Q: What does r²SCAN + T-matrix and Boltzmann transport give for barium substituting for carbon in 4H-SiC (P6₃mc, no. 186) (4H polytype, hexagonal (h) C site, charge +2, 2 unpaired electrons, no free-carrier scattering, averaged over directions) (remark: this method missed its lab check on dopants that give free carriers; the defect's scattering is probably a little low; leaves out scattering by the defect's spin or reorientation)?
A: The threshold defect concentration (lowering the lattice thermal conductivity at 300 K by 10%) is 2.2e+18 cm⁻³ and the threshold defect concentration (lowering the lattice thermal conductivity at 300 K by 50%) is 3.4e+19 cm⁻³.

Q: What does PBEsol (partly with r²SCAN force constants) + T-matrix and Boltzmann transport give for tellurium at a substitutional site in Ge (neutral) (remark: the same calculation in r2SCAN missed its lab check; from a small supercell, whose images affect the defect strongly; the host's gap nearly or wholly closes in this functional; the force constants are rough)?
A: The threshold defect concentration (lowering the lattice thermal conductivity at 300 K by 10%) is 1.6e+19 cm⁻³ and the threshold defect concentration (lowering the lattice thermal conductivity at 300 K by 50%) is 2.8e+20 cm⁻³.

Q: What does PBEsol (partly with r²SCAN force constants) + T-matrix and Boltzmann transport give for a magnesium interstitial in AlSb (charge +2, no free-carrier scattering) (remark: the same calculation in r2SCAN missed its lab check on dopants that give free carriers; the defect's scattering is probably a little low)?
A: The threshold defect concentration (lowering the lattice thermal conductivity at 300 K by 10%) is 2.1e+19 cm⁻³ and the threshold defect concentration (lowering the lattice thermal conductivity at 300 K by 50%) is 3.5e+20 cm⁻³.

Q: What does r²SCAN + T-matrix and Boltzmann transport give for strontium substituting for zinc in rhombohedral ZnInGaO₄ (R3m, no. 160) (ordered model, neutral, averaged over directions) (remark: this method missed its lab check; the real, disordered material conducts heat much less well)?
A: The threshold defect concentration (lowering the lattice thermal conductivity at 300 K by 10%) is 1.1e+19 cm⁻³ and the threshold defect concentration (lowering the lattice thermal conductivity at 300 K by 50%) is 2.8e+20 cm⁻³.

Task: estimate the HSE06 (partly with r²SCAN force constants) + T-matrix and Boltzmann transport result for Sr on In's site in zinc-blende InP (F-43m) (charge -1, no free-carrier scattering) (remark: the same calculation in r2SCAN missed its lab check on dopants that give free carriers; the defect's scattering is probably a little low).
Answer: threshold defect concentration (lowering the lattice thermal conductivity at 300 K by 10%) 6.1e+17 cm⁻³ and threshold defect concentration (lowering the lattice thermal conductivity at 300 K by 50%) 2.3e+19 cm⁻³

Task: estimate the HSE06 (partly with r²SCAN force constants) + T-matrix and Boltzmann transport result for manganese substituting for tin in tetragonal rutile SnO₂ (neutral, 3 unpaired electrons, averaged over directions) (remark: the same calculation in r2SCAN missed its lab check; leaves out scattering by the defect's spin or reorientation).
Answer: threshold defect concentration (lowering the lattice thermal conductivity at 300 K by 10%) 7.1e+19 cm⁻³